Calculated properties

Task: estimate the DFT-LDA result for Ba substituting for K (site 1 of 2) in K3Ta2PbO9 (P-3m1) (1 in 6) (remark: doubtful: it includes the strain energy of another functional's geometry).
Answer: substitutional energy -4.70 eV

Task: estimate the rev-vdW-DF2 result for a substitutional lanthanum impurity at the calcium site (La(Ca)) in tetragonal CaNbPd₆ (P4/mmm) (sublattice concentration 1/4) (remark: doubtful: it includes the strain energy of another functional's geometry).
Answer: substitutional energy -0.73 eV

Q: What does GGA-PBEsol give for a substitutional manganese impurity at the titanium site (Mn(Ti)) (12-fold site) in hexagonal Ti₆Ga₂P (P6̄2m) (sublattice concentration 1/18)?
A: The substitutional energy is 0.42 eV.

Q: What does r²SCAN+SOC give for a substitutional antimony impurity at the niobium site (Sb(Nb)) in WC-type NbN (P6̄m2) (sublattice concentration 1/18) (remark: doubtful: it includes the strain energy of another functional's geometry)?
A: The substitutional energy is 5.81 eV.

Q: What does HSE give for Ni substituting for Fe in monoclinic FeAsO4 (P21/c) (1 in 8) (remark: not the ground state; doubtful: it includes the strain energy of another functional's geometry)?
A: The substitutional energy is 2.84 eV.

Q: What does AM05 give for a substitutional barium impurity at the strontium site (Ba(Sr)) (5-fold site) in tetragonal Sr₅O₄ (I4/m) (sublattice concentration 1/20) (remark: doubtful: it includes the strain energy of another functional's geometry)?
A: The substitutional energy is 0.43 eV.

Task: estimate the r²SCAN+SOC result for a substitutional aluminum impurity at the zinc site (Al(Zn)) (site 3 of 4) in orthorhombic Zn₂SSe (Pmc2₁) (sublattice concentration 1/16).
Answer: substitutional energy 1.35 eV

Q: What does HSE give for a substitutional sulfur impurity at the oxygen site (S(O)) (site 1 of 5) in orthorhombic BaV₂O₆ (C222) (sublattice concentration 1/18) (remark: doubtful: it includes the strain energy of another functional's geometry)?
A: The substitutional energy is 3.46 eV.

Task: estimate the HSE result for a substitutional gallium impurity at the magnesium site (Ga(Mg)) in rhombohedral MgLa₂SiO₆ (R3̄) (sublattice concentration 1/7) (remark: doubtful: it includes the strain energy of another functional's geometry).
Answer: substitutional energy 5.24 eV

Q: What does DFT-LDA give for a substitutional arsenic impurity at the tellurium site (As(Te)) (site 4 of 8) in monoclinic Mg₃Cd₅Te₈ (Pm) (sublattice concentration 1/16) (remark: doubtful: it includes the strain energy of another functional's geometry)?
A: The substitutional energy is 1.62 eV.

Task: estimate the r²SCAN+rVV10 result for a substitutional manganese impurity at the zirconium site (Mn(Zr)) in trigonal Hf₃Zr₃IrSb₂ (P31m) (sublattice concentration 1/9) (remark: doubtful: it includes the strain energy of another functional's geometry).
Answer: substitutional energy 1.67 eV

Q: What does r²SCAN+SOC give for a substitutional tellurium impurity at the phosphorus site (Te(P)) (site 4 of 4) in triclinic RuSi₄P₄ (P1) (sublattice concentration 1/24) (remark: doubtful: it includes the strain energy of another functional's geometry)?
A: The substitutional energy is 2.75 eV.

Task: estimate the HSE result for Hf substituting for V in Ti2V2GeSi (P4mm) (1 in 8).
Answer: substitutional energy 1.21 eV

Task: estimate the HSE result for a substitutional gallium impurity at the aluminum site (Ga(Al)) (next to 4 P) in orthorhombic Al₄NP₃ (Amm2) (sublattice concentration 1/24).
Answer: substitutional energy 0.43 eV

Q: What does HSE06+D3(BJ) give for a substitutional chlorine impurity at the sulfur site (Cl(S)) in orthorhombic WMoSSe₃ (Pmm2) (sublattice concentration 1/8)?
A: The substitutional energy is 1.51 eV.

Task: estimate the rev-vdW-DF2 result for a substitutional bromine impurity at the tellurium site (Br(Te)) (6-fold site) in triclinic As₂Te₃ (P1̄) (sublattice concentration 1/21) (remark: doubtful: it includes the strain energy of another functional's geometry).
Answer: substitutional energy -0.62 eV